First-principles data

Q: What does DFT-HSE06 give for Sn₂ZrBa₃O₉ (P3̄m1, No. 164) (remark: doubtful: it includes the strain energy of another functional's geometry)?
A: The BaSnO₃–BaZrO₃ mixing energy (Pm3̄m endmembers as reference) is -17.97 meV/atom.

Q: What does DFT-PBEsol give for SnZr₂Ba₃O₉ (P3̄m1, No. 164)?
A: The BaSnO₃–BaZrO₃ mixing energy (Pm3̄m endmembers as reference) is -21.00 meV/atom.